First-principles data

We ran PBEsol on TiSi₂ (titanium disilicide) [Fm3̄m, #225] and found that its calculated density is 3.402 g/cm^3, its mean nearest-neighbor separation is 2.545 angstrom, its a-axis lattice constant is 5.878 angstrom and its mean bond length between the Ti site and its 8 nearest neighbours is 2.545 angstrom. Measurements on TiSi2 (orthorhombic, pseudo-tetragonal) find a density of 3.85 g/cm³ (X-ray density). We ran PBE on Fe₂S₄Sm [Cccm, #66] and found that its E_form is -1.20 eV/atom. When CGe₂Pb₃ [P3m1, #156] is calculated with PET-OMat-S (machine-learned potential), the mean atomic volume is 28.7 Å3/atom. We ran GW (G₀W₀@PBE) on 3R-MoS2 [R3m] and found that its calculated lowest direct band-gap energy E_dir is 2.308 eV.